[HSE06 hybrid DFT] orthorhombic VS₂ (#74): net magnetic moment μ = 0.33 μB/atom
[r2SCAN meta-GGA] rhombohedral YInN₂ (#166): calculated minimum direct energy gap = 2.192 eV